DFT results

vdW-DF2 predicts that Ti(NMe2)4 adsorbed on bare Ni(111) (coverage 1.20 per nm², intact) has a shortest adsorbate–surface Ti–Ni distance of 2.78 Å.